{"formula": "Ta3Mo", "sg": "P2_1/m", "case": "(010) surface, 9.2 Å film", "xc": "DFT-HSE06", "density of states N(E) averaged over approximately EF ± 0.2 eV [states/eV per atom]": 0.722}